First-principles data

post-perovskite magnesium metagermanate, (131) facet; r²SCAN; surface energy per unit area: 1.2 J m⁻²
Zn₂Ni₃SbO₈ (P4₃32), (100) facet; r²SCAN (remark: may be polar); surface energy per unit area: 1.3 J m⁻²
post-perovskite CaPtO₃, (010) facet; r²SCAN; surface energy per unit area: 1.7 J m⁻²
Zr₂Cu₂In (P4₂/mnm), (110) facet; r²SCAN; surface energy per unit area: 1.8 J m⁻²
Ta₂WB₂ (P4/mbm), (301) facet; r²SCAN; surface energy per unit area: 3.8 J m⁻²
LuCu₆O₈ (Fm3̄m), (211) facet; r²SCAN+U+rVV10 (remark: may be polar); surface energy per unit area: 1.4 J m⁻²
Ra₅Rh₁₄B₁₀ (Fmmm), (001) facet; r²SCAN; surface energy per unit area: 0.9 J m⁻²
Ti₄AlGe₇ (I4̄m2), (001) facet; GGA-PBEsol; surface energy per unit area: 1.4 J m⁻²
In₅P₃Te₃ (Pmm2), (010) facet; r²SCAN+rVV10; surface energy per unit area: 0.5 J m⁻²
Fe₃Ni (Cmmm), (113) facet; r²SCAN; surface energy per unit area: 2.5 J m⁻²
TiSi₂₆C₂₇ (F4̄3m), (110) facet; r²SCAN; surface energy per unit area: 3.1 J m⁻²
cubic yttrium sesquioxide (Ia3̄), (111) facet; r²SCAN+U+rVV10; surface energy per unit area: 1.2 J m⁻² [measured: Y2O3 (cubic, Ia-3): mean surface energy = 1.66 J/m² (surface enthalpy)]
La₂₇Ir₁₇Au (P1), (001) facet; r²SCAN; surface energy per unit area: 0.8 J m⁻²
tetragonal zirconium trialuminide, (114) facet; r²SCAN; surface energy per unit area: 1.5 J m⁻²
Ba₂Mg₇ (R3̄m), (0001) facet; r²SCAN; surface energy per unit area: 0.6 J m⁻²
Zn₂SnSiAs₄ (I4̄), (121) facet; r²SCAN+rVV10; surface energy per unit area: 0.9 J m⁻²
cadmium orthoborate (Cd₃(BO₃)₂) (P1̄), (111) facet; r²SCAN+rVV10; surface energy per unit area: 0.9 J m⁻²
beta-NaCaAlF₆, (112̄0) facet; r²SCAN; surface energy per unit area: 0.7 J m⁻²
CuAu-ordered InAlAs₂, (112) facet; r²SCAN; surface energy per unit area: 0.7 J m⁻²
CuPt-ordered GaAlAs₂, (011̄5) facet; r²SCAN (remark: may be polar); surface energy per unit area: 1.1 J m⁻²
HgSn3SbP (P21/m), (10-2) surface; r²SCAN+rVV10; surface energy per unit area: 0.5 J m⁻²
Cu₂HgSnSe₂S₂ (C2), (110) facet; r²SCAN; surface energy per unit area: 0.4 J m⁻²
V32N3 (P2/m), (001) surface; r²SCAN; surface energy per unit area: 2.7 J m⁻²
Ag₂BeSnS₄ (I4̄), (213) facet; r²SCAN+rVV10 (remark: may be polar); surface energy per unit area: 0.7 J m⁻²